Calculated properties

vdW-DF3-opt2 predicts that Cr2CP2 [C2/m, #12] (at the lattice parameters of V2CP2) has a density of states within about 0.2 eV of the Fermi level of 0.871 states/eV per atom.
r²SCAN predicts that Ru3NbTaHf [P4mm, #99] has a density of states within about 0.2 eV of the Fermi level of 0.782 states/eV per atom, a Drude plasma energy (mean over directions) of 4.273 eV, a Drude plasma energy (in the basal plane) of 4.147 eV, a Drude plasma energy (along c) of 4.514 eV, a resistivity times mean free path, ρλ (mean over directions) of 10.65 10⁻¹⁶ Ω m² and a resistivity times mean free path, ρλ (in the basal plane) of 12.14 10⁻¹⁶ Ω m².
HSE gives ordered Sn0.375Si0.125Ge0.5 [Cm, #8] (under uniaxial strain of -1.5% in the [001] direction) a density of states within about 0.2 eV of the Fermi level of 0.036 states/eV per atom, an energy relative to the unstrained cell of 1.697 meV/atom and a uniaxial stress, positive in tension of -1.367 GPa.
HSE predicts that RuMgAs [P4/nmm, #129] has a density of states within about 0.2 eV of the Fermi level of 0.466 states/eV per atom.
vdW-DF3-opt1 predicts that NiV5 [Cmmm, #65] (at the lattice parameters of V5Pt) has a density of states within about 0.2 eV of the Fermi level of 1.218 states/eV per atom.
SCAN+rVV10 predicts that AlW4Ge [I422, #97] has a density of states within about 0.2 eV of the Fermi level of 0.578 states/eV per atom.
HSE gives Au2Ge2BiSb [Pm, #6] (+1% [001] uniaxial strain, lateral dimensions fixed) (remark: doubtful: it relaxed to a cell whose proportions differ from the given one's by over 8%) a density of states within about 0.2 eV of the Fermi level of 0.402 states/eV per atom, an energy relative to the unstrained cell of 0.689 meV/atom and a uniaxial stress, positive in tension of 0.752 GPa.
HSE predicts that MnAl [P4/mmm] has a density of states within about 0.2 eV of the Fermi level of 0.317 states/eV per atom, a spin polarisation near the Fermi level of -55.59 % and a largest spin moment on one atom of 3.901 μB. When MnAl (τ, P4/mmm) is measured, the ordered moment is 1.94 μB (for Mn).